Simulation summary

crystal; system; theory; remark; formation energy, charge state +1 [eV]
O interstitial near SiO2 on polar-face 4H-SiC; 7.2 Å into the 4H-SiC from interface 1, the Si face, (0001), of 4H-SiC against SiO2, bonded to 1 C + 2 Si at charge +2, bonded to 4 Si at charge -2, Fermi level at the VBM of 4H-SiC, against O2 molecules; HISS; "one site in one model; its depth differs with its charge; not checked against measurements"; 0.26